First-principles data

Calculations on Ir4Sn3Pb5 (P-43m) with optB86b-vdW yield a G_VRH of 27.05 GPa, a Hill-averaged Young's modulus of 74.54 GPa, a highest zone-center phonon frequency of the computed cell of 150.3 cm-1, a Poisson's ratio (Voigt–Reuss–Hill average) of 0.378, a v_L (polycrystal) of 3.291 km/s and a shear sound speed (polycrystalline) of 1.457 km/s. Calculations on In4AlAsSb4 (R3m) with PET-OMat-S (machine-learned potential) yield a G_VRH of 19.29 GPa, a Hill-averaged Young's modulus of 49.83 GPa, a c11 of 70.60 GPa, a c12 of 27.84 GPa, a c13 of 21.60 GPa and a c33 of 75.91 GPa. With MACE-MPA-0+D3(BJ) (machine-learned potential), we obtain for Ge2AsPSe2 (P-1) a G_VRH of 13.67 GPa, a Hill-averaged Young's modulus of 35.18 GPa, a highest zone-center phonon frequency of the computed cell of 292.1 cm-1 and a Poisson's ratio (Voigt–Reuss–Hill average) of 0.286. Calculations on HgP2 (P63/mmc) with r2SCAN+D3(BJ) yield a G_VRH of 18.80 GPa, a Hill-averaged Young's modulus of 47.40 GPa, a c11 of 121.6 GPa, a c12 of 23.57 GPa and a c13 of 9.05 GPa. With PBEsol, we obtain for Sr2AuO2I (R-3m) a G_VRH of 18.04 GPa, a Hill-averaged Young's modulus of 48.22 GPa, a c11 of 80.51 GPa, a c12 of 41.28 GPa and a c13 of 29.38 GPa. Calculations on HfPd4Au (F-43m) with MACE-MPA-0 (machine-learned potential) yield a G_VRH of 63.23 GPa, a Hill-averaged Young's modulus of 169.3 GPa, a c11 of 243.0 GPa, a c12 of 141.7 GPa, a c44 of 73.30 GPa and a Poisson's ratio (Voigt–Reuss–Hill average) of 0.339. Calculations on Be2Zn3S2Se3 (R3m) with PET-OMAD-S (machine-learned potential) yield a G_VRH of 35.78 GPa, a Hill-averaged Young's modulus of 92.16 GPa, a c11 of 123.1 GPa, a c12 of 47.34 GPa, a c13 of 40.98 GPa and a c33 of 147.6 GPa. Calculations on CoPt5Cu6 (P-62m) with MACE-MPA-0 (machine-learned potential) yield a G_VRH of 64.21 GPa, a Hill-averaged Young's modulus of 172.5 GPa, a highest zone-center phonon frequency of the computed cell of 218.6 cm-1, a ΔH_mix relative to CoCu (P63/mmc) and PtCu (P63/mmc) of 3.757 meV/atom, a Poisson's ratio (Voigt–Reuss–Hill average) of 0.343 and a v_L (polycrystal) of 4.327 km/s. Calculations on Mg2La2Li2Si3Ge (C2) with PET-MAD-S 1.6 (machine-learned potential) yield a G_VRH of 43.20 GPa, a Hill-averaged Young's modulus of 104.6 GPa, a Poisson's ratio (Voigt–Reuss–Hill average) of 0.210, a v_L (polycrystal) of 5.471 km/s, a shear sound speed (polycrystalline) of 3.313 km/s and a Θ_D (elastic) of 395.3 K. Calculations on CaYPS (R3m) with PET-OMat-S (machine-learned potential) yield a G_VRH of 44.61 GPa, a Hill-averaged Young's modulus of 109.1 GPa, a c11 of 125.4 GPa, a c12 of 35.92 GPa, a c13 of 38.66 GPa and a c33 of 114.6 GPa. With LDA, we obtain for In2PSb (R3m) a G_VRH of 25.14 GPa, a Hill-averaged Young's modulus of 65.50 GPa, a c11 of 92.13 GPa, a c12 of 39.82 GPa, a c13 of 32.53 GPa and a c33 of 104.3 GPa. Calculations on Sr2CuO2I (R-3m) with LDA yield a G_VRH of 20.60 GPa, a Hill-averaged Young's modulus of 55.15 GPa, a c11 of 91.99 GPa, a c12 of 46.26 GPa and a c13 of 36.45 GPa. With MACE-MPA-0 (machine-learned potential), we obtain for CuAuAgIn2 (P3m1) a G_VRH of 13.18 GPa, a Hill-averaged Young's modulus of 37.17 GPa, a c11 of 92.39 GPa, a c12 of 71.96 GPa, a c13 of 46.76 GPa and a c33 of 104.4 GPa. Calculations on BaCaPd2O6 (Amm2) with PBEsol yield a G_VRH of 62.66 GPa, a Hill-averaged Young's modulus of 164.1 GPa, a Poisson's ratio (Voigt–Reuss–Hill average) of 0.310, a v_L (polycrystal) of 5.859 km/s and a shear sound speed (polycrystalline) of 3.075 km/s. Calculations on W2Ti2Si3Ge (Pm) with PET-OMAD-S (machine-learned potential) yield a G_VRH of 68.77 GPa, a Hill-averaged Young's modulus of 181.6 GPa, a Poisson's ratio (Voigt–Reuss–Hill average) of 0.320, a v_L (polycrystal) of 5.476 km/s, a shear sound speed (polycrystalline) of 2.817 km/s and a Θ_D (elastic) of 382.0 K. Calculations on indium orthoarsenate (InAsO4) (Cmmm) with LDA yield a G_VRH of 80.92 GPa, a Hill-averaged Young's modulus of 213.0 GPa, a Poisson's ratio (Voigt–Reuss–Hill average) of 0.316, a v_L (polycrystal) of 6.853 km/s, a shear sound speed (polycrystalline) of 3.554 km/s and a Θ_D (elastic) of 533.2 K. Calculations on Y4Se3SCl4 (Fmm2) with rVV10 yield a G_VRH of 14.68 GPa, a Hill-averaged Young's modulus of 37.97 GPa, a highest zone-center phonon frequency of the computed cell of 270.7 cm-1, a ΔH_mix relative to YSCl (Pmmn) and YSeCl (Pmmn) of 3.517 meV/atom and a Poisson's ratio (Voigt–Reuss–Hill average) of 0.293. Calculations on Mg2HgSn (Fm-3m) with LDA yield a G_VRH of 19.70 GPa, a Hill-averaged Young's modulus of 52.72 GPa, a c11 of 86.50 GPa, a c12 of 38.22 GPa, a c44 of 17.19 GPa and a Poisson's ratio (Voigt–Reuss–Hill average) of 0.338. Calculations on TiV2O4 (Imma) with MACE-MPA-0 (machine-learned potential) (remark: doubtful) yield a G_VRH of 52.56 GPa, a Hill-averaged Young's modulus of 142.8 GPa, a Poisson's ratio (Voigt–Reuss–Hill average) of 0.358, a v_L (polycrystal) of 7.335 km/s, a shear sound speed (polycrystalline) of 3.445 km/s and a Θ_D (elastic) of 512.2 K. Calculations on In3Al3PN5 (P3m1) with MACE-MPA-0 (machine-learned potential) yield a G_VRH of 52.68 GPa, a Hill-averaged Young's modulus of 138.9 GPa, a c11 of 185.8 GPa, a c12 of 74.69 GPa, a c13 of 99.52 GPa and a c33 of 253.9 GPa. With PET-OMat-S (machine-learned potential), we obtain for MoRu2RhAl2 (P4mm) a G_VRH of 99.04 GPa, a Hill-averaged Young's modulus of 257.8 GPa, a c11 of 328.0 GPa, a c12 of 127.5 GPa, a c13 of 189.1 GPa and a c33 of 282.0 GPa. In the lab, B (phase not stated) at ambient pressure shows a shear modulus of 165.3 GPa (fiber) and a Young's modulus of 393 GPa (fibre, typical value). With r²SCAN, we obtain for α-rhombohedral elemental boron (pressurized to 2.5 GPa) a G_VRH of 214.9 GPa, a Hill-averaged Young's modulus of 488.8 GPa, a c11 of 483.1 GPa, a c12 of 117.4 GPa and a c13 of 45.32 GPa. With PBEsol, we obtain for In3GaP3Sb (R3m) a G_VRH of 31.33 GPa, a Hill-averaged Young's modulus of 80.44 GPa, a c11 of 110.5 GPa, a c12 of 42.48 GPa, a c13 of 33.50 GPa and a c33 of 118.1 GPa. Calculations on KHgBiF6 (P-6) with r²SCAN yield a G_VRH of 24.26 GPa, a Hill-averaged Young's modulus of 65.98 GPa, a Poisson's ratio (Voigt–Reuss–Hill average) of 0.360, a v_L (polycrystal) of 3.878 km/s and a shear sound speed (polycrystalline) of 1.815 km/s. Calculations on MgIn3O (Pm-3m) with MACE-MPA-0 (machine-learned potential) yield a G_VRH of 10.69 GPa, a Hill-averaged Young's modulus of 27.72 GPa, a c11 of 61.01 GPa, a c12 of 3.58 GPa, a c44 of 4.70 GPa and a Poisson's ratio (Voigt–Reuss–Hill average) of 0.297. Calculations on Mg2CuAlSe4 (I-42m) with PET-OMAD-S (machine-learned potential) yield a G_VRH of 19.23 GPa, a Hill-averaged Young's modulus of 51.72 GPa, a c11 of 70.53 GPa, a c12 of 47.24 GPa, a c13 of 47.68 GPa and a c33 of 74.80 GPa. Calculations on RuCo2Si3 (P4/mmm) with PET-OMAD-S (machine-learned potential) yield a G_VRH of 89.27 GPa, a Hill-averaged Young's modulus of 238.0 GPa, a c11 of 325.9 GPa, a c12 of 211.1 GPa, a c13 of 162.8 GPa and a c33 of 414.0 GPa. With PET-OMAD-S (machine-learned potential), we obtain for CuHg2AlSe4 (I-42m) a G_VRH of 18.77 GPa, a Hill-averaged Young's modulus of 50.89 GPa, a c11 of 72.48 GPa, a c12 of 50.29 GPa, a c13 of 51.80 GPa and a c33 of 75.81 GPa. Calculations on Li4CaBi2 (R-3m) with PET-OMat-S+D3(BJ) (machine-learned potential) yield a G_VRH of 25.11 GPa, a Hill-averaged Young's modulus of 59.10 GPa, a c11 of 76.52 GPa, a c12 of 10.92 GPa, a c13 of 10.07 GPa and a c33 of 60.77 GPa. Calculations on LaRhGe (I41md) with PET-OMat-S (machine-learned potential) yield a G_VRH of 11.68 GPa, a Hill-averaged Young's modulus of 33.62 GPa, a c11 of 98.89 GPa, a c12 of 76.85 GPa, a c13 of 93.63 GPa and a c33 of 133.0 GPa. Calculations on CdHgZn4S4Se2 (Cm) with SevenNet-l3i5 (machine-learned potential) yield a G_VRH of 20.84 GPa, a Hill-averaged Young's modulus of 55.87 GPa, a highest zone-center phonon frequency of the computed cell of 282.6 cm-1, a ΔH_mix relative to HgZn2S2Se (Imm2) and CdZn2S2Se (Imm2) of 0.313 meV/atom, a Poisson's ratio (Voigt–Reuss–Hill average) of 0.341 and a v_L (polycrystal) of 4.098 km/s. With MACE-MPA-0 (machine-learned potential), we obtain for CsPbInCl6 (P312) a G_VRH of 3.89 GPa, a Hill-averaged Young's modulus of 10.27 GPa, a c11 of 20.56 GPa, a c12 of 12.77 GPa, a c13 of 5.42 GPa and a c33 of 9.04 GPa.